Calculated properties

Cu<sub>2</sub>HgIn<sub>2</sub>S<sub>5</sub>(20-1) surface in Cm | r2SCAN+rVV10 | surface energy: 0.6 J/m2
ordered Mg<sub>1.5</sub>Zn<sub>1.5</sub>Ga<sub>4</sub>(101) surface in Immm | r²SCAN | surface energy: 0.7 J/m2